r2SCAN predicts that tetragonal Ni₅SiBi [P4/mmm] has a resistivity times mean free path along worst axis of 15.4 ×10⁻¹⁶ Ω m².